Calculated properties

* a single Ru adatom on one layer of pseudomorphic Cu on Ru(0001): r²SCAN+rVV10 (remark: the added element's arrangement is assumed) distance to the nearest Cu atom (at the easiest hop's saddle) 2.35 Å, height above the clean surface's outermost atom (at the easiest hop's saddle) 1.67 Å, Bader charge (at the easiest hop's saddle) 0.00 e, magnitude of its Hirshfeld spin moment (at the easiest hop's saddle) 2.48 μB
* isolated Mo adatom on Cu(100) whose top layer contains Au at a fraction of 1/4: r²SCAN+rVV10 (remark: the added element's arrangement is assumed) distance to the nearest Cu atom (at the easiest hop's saddle) 2.42 Å, height above the clean surface's outermost atom (at the easiest hop's saddle) 1.86 Å, Bader charge (at the easiest hop's saddle) 0.48 e, magnitude of its Hirshfeld spin moment (at the easiest hop's saddle) 4.36 μB
* isolated Mo adatom on 2 ML of pseudomorphic Cu on Rh(111): GGA-PBEsol (remark: the adatom is metastable, as it's lower once it enters or rearranges the surface; functionals disagree on its spin; the added element's arrangement is assumed) distance to the nearest Cu atom (at its lowest site) 2.36 Å, height above the clean surface's outermost atom (at its lowest site) 1.10 Å, Bader charge (at its lowest site) 0.43 e, magnitude of its Hirshfeld spin moment (at its lowest site) 2.33 μB
* a single Ru adatom on one layer of pseudomorphic Cu on Co(0001): RPBE (remark: the added element's arrangement is assumed) distance to the nearest Cu atom (at the easiest hop's saddle) 2.46 Å, height above the clean surface's outermost atom (at the easiest hop's saddle) 1.93 Å, Bader charge (at the easiest hop's saddle) 0.05 e, magnitude of its Hirshfeld spin moment (at the easiest hop's saddle) 2.42 μB
* individual W ad-atom on W(110) whose topmost layer has one in four atoms replaced by Cu: r²SCAN+rVV10 (remark: the added element's arrangement is assumed) distance to the nearest Cu atom (at its lowest site) 2.41 Å, height above the clean surface's outermost atom (at its lowest site) 1.58 Å, Bader charge (at its lowest site) -0.13 e, magnitude of its Hirshfeld spin moment (at its lowest site) 0.00 μB